Within HISS, a substitutional aluminum impurity (Al_C) in diamond (carbon) (M_tot = 2 μ_B at q = +1, M_tot = 1 μ_B at q = 0) (remark: such values missed their lab check) is found to have a ΔE_rel at q = +1, initial geometry q = 0 of 0.22 eV, a dimensionless Huang–Rhys coupling constant S for the defect relaxing in charge state +1 from its charge 0 geometry of 2.6, an effective vibrational quantum ħΩ at charge +1 along the generalized coordinate Q between charge states +1 and 0 of 85 meV, a ΔE_rel at q = 0, initial geometry q = +1 of 0.31 eV, a dimensionless Huang–Rhys coupling constant S for the defect relaxing in charge state 0 from its charge +1 geometry of 2.7 and an effective vibrational quantum ħΩ at charge 0 along the generalized coordinate Q between charge states +1 and 0 of 117 meV.

A manganese-on-silicon substitution (Mn_Si) in beta-silicon nitride [P63/m] (M_tot = 3 μ_B at q = 0, M_tot = 4 μ_B at q = -1) was studied in HISS (remark: such values missed their lab check), where its ΔE_rel at q = 0, initial geometry q = -1 equals 0.85 eV, its dimensionless Huang–Rhys coupling constant S for the defect relaxing in charge state 0 from its charge -1 geometry equals 12, its effective vibrational quantum ħΩ at charge 0 along the generalized coordinate Q between charge states 0 and -1 equals 64 meV, its ΔE_rel at q = -1, initial geometry q = 0 equals 0.93 eV, its dimensionless Huang–Rhys coupling constant S for the defect relaxing in charge state -1 from its charge 0 geometry equals 13 and its effective vibrational quantum ħΩ at charge -1 along the generalized coordinate Q between charge states 0 and -1 equals 65 meV.

Within HSE06, a boron-on-silicon substitution paired with the carbon vacancy (B_Si–V_C) in 4H-silicon carbide (hexagonal (h) C site and quasicubic (k) Si site, spin moment 0 μB (q = +1) and 1 μB (q = 0), metastable at q = +1) (remark: such values missed their lab check) is found to have a ΔE_rel at q = +1, initial geometry q = 0 of 0.50 eV, a dimensionless Huang–Rhys coupling constant S for the defect relaxing in charge state +1 from its charge 0 geometry of 11, an effective vibrational quantum ħΩ at charge +1 along the generalized coordinate Q between charge states +1 and 0 of 40 meV, a ΔE_rel at q = 0, initial geometry q = +1 of 0.44 eV, a dimensionless Huang–Rhys coupling constant S for the defect relaxing in charge state 0 from its charge +1 geometry of 9.7 and an effective vibrational quantum ħΩ at charge 0 along the generalized coordinate Q between charge states +1 and 0 of 39 meV.

Within r2SCAN, an indium-on-gallium substitution paired with the nitrogen vacancy (In_Ga–V_N) in gallium nitride (GaN) (M_tot = 0 μ_B at q = +3, M_tot = 1 μ_B at q = +2) (remark: one charge would lose its carrier to a band; from an extrapolated curve; such values missed their lab check) is found to have a ΔE_rel at q = +3, initial geometry q = +2 of 0.60 eV and a dimensionless Huang–Rhys coupling constant S for the defect relaxing in charge state +3 from its charge +2 geometry of 33.

Within HSE06, the oxygen vacancy (V_O) in α-alumina (M_tot = 0 μ_B at q = 0, M_tot = 1 μ_B at q = -1) (remark: one charge is never the lowest (negative U); from an extrapolated curve; such values missed their lab check) is found to have a ΔE_rel at q = -1, initial geometry q = 0 of 1.64 eV and a dimensionless Huang–Rhys coupling constant S for the defect relaxing in charge state -1 from its charge 0 geometry of 38.

Within HSE06, a phosphorus-on-oxygen substitution (P_O) in monoclinic IGZO (InGaZnO4) [P2/m] (ordered cation arrangement, at the O site with 2 Ga and 2 Zn nearest neighbours, mean distance 2.03 Å, net magnetization 0 μB in charge state +1 and 1 μB in charge state 0, metastable structure in charge state +1) (remark: one charge is never the lowest (negative U); such values missed their lab check) is found to have a ΔE_rel at q = +1, initial geometry q = 0 of 1.44 eV.

Within HSE06, interstitial gold (Au_i) in baddeleyite-type hafnium oxide (M_tot = 0 μ_B at q = +1, M_tot = 1 μ_B at q = 0) (remark: one charge is never the lowest (negative U); such values missed their lab check) is found to have a ΔE_rel at q = +1, initial geometry q = 0 of 1.16 eV, a dimensionless Huang–Rhys coupling constant S for the defect relaxing in charge state +1 from its charge 0 geometry of 31, an effective vibrational quantum ħΩ at charge +1 along the generalized coordinate Q between charge states +1 and 0 of 32 meV, a ΔE_rel at q = 0, initial geometry q = +1 of 1.18 eV, a dimensionless Huang–Rhys coupling constant S for the defect relaxing in charge state 0 from its charge +1 geometry of 33 and an effective vibrational quantum ħΩ at charge 0 along the generalized coordinate Q between charge states +1 and 0 of 31 meV.

Within DD-r²SCAN, interstitial iridium (Ir_i) in silicon (Si) (M_tot = 0 μ_B at q = +1, M_tot = 1 μ_B at q = 0) (remark: the spin is unsure; such values missed their lab check) is found to have a ΔE_rel at q = +1, initial geometry q = 0 of 0.10 eV, a dimensionless Huang–Rhys coupling constant S for the defect relaxing in charge state +1 from its charge 0 geometry of 6.2, an effective vibrational quantum ħΩ at charge +1 along the generalized coordinate Q between charge states +1 and 0 of 15 meV, a ΔE_rel at q = 0, initial geometry q = +1 of 0.10 eV, a dimensionless Huang–Rhys coupling constant S for the defect relaxing in charge state 0 from its charge +1 geometry of 7.0 and an effective vibrational quantum ħΩ at charge 0 along the generalized coordinate Q between charge states +1 and 0 of 14 meV.

Within DD-r²SCAN, interstitial copper (Cu_i) in α-quartz silica [P3221] (M_tot = 0 μ_B at q = +1, M_tot = 1 μ_B at q = 0) (remark: one charge is never the lowest (negative U); such values missed their lab check) is found to have a ΔE_rel at q = +1, initial geometry q = 0 of 3.18 eV.

Os on Zr's site in monoclinic ZrO2 [P21/c] (net spin 3 μB at charge +1 and 2 μB at charge 0) was studied in HSE06 (remark: such values missed their lab check), where its ΔE_rel at q = +1, initial geometry q = 0 equals 0.85 eV, its dimensionless Huang–Rhys coupling constant S for the defect relaxing in charge state +1 from its charge 0 geometry equals 15, its effective vibrational quantum ħΩ at charge +1 along the generalized coordinate Q between charge states +1 and 0 equals 50 meV, its ΔE_rel at q = 0, initial geometry q = +1 equals 0.84 eV, its dimensionless Huang–Rhys coupling constant S for the defect relaxing in charge state 0 from its charge +1 geometry equals 15 and its effective vibrational quantum ħΩ at charge 0 along the generalized coordinate Q between charge states +1 and 0 equals 49 meV.

Within HSE06, a chromium-on-gallium substitution (Cr_Ga) in gallium antimonide (GaSb) (remark: an unsure finite-size correction; unreliable, as a larger cell changes the relaxation energy greatly; this method missed its lab check on levels) is found to have a reorganisation energy λ for electron capture by a centre of charge 0 of 0.13 eV and an average phonon energy for electron capture in charge state 0 of 18 meV.

Within HISS, a vacancy of Hf in HfSiO4 [I41/amd] (net spin 2 μB at charge +2 and 1 μB at charge +1, in a metastable form at charge +1) (remark: such values missed their lab check) is found to have a ΔE_rel at q = +2, initial geometry q = +1 of 1.56 eV, a dimensionless Huang–Rhys coupling constant S for the defect relaxing in charge state +2 from its charge +1 geometry of 38, an effective vibrational quantum ħΩ at charge +2 along the generalized coordinate Q between charge states +2 and +1 of 36 meV, a ΔE_rel at q = +1, initial geometry q = +2 of 1.65 eV, a dimensionless Huang–Rhys coupling constant S for the defect relaxing in charge state +1 from its charge +2 geometry of 34 and an effective vibrational quantum ħΩ at charge +1 along the generalized coordinate Q between charge states +2 and +1 of 44 meV.

Within r2SCAN, N on O's site in β-Ga2O3 [C2/m] (on the O site with 4 Ga neighbours at a mean 2.01 Å, net spin 1 μB at charge 0 and 0 μB at charge -1, in a metastable form at charge 0) (remark: from an extrapolated curve; such values missed their lab check) is found to have a ΔE_rel at q = 0, initial geometry q = -1 of 0.96 eV and a dimensionless Huang–Rhys coupling constant S for the defect relaxing in charge state 0 from its charge -1 geometry of 28.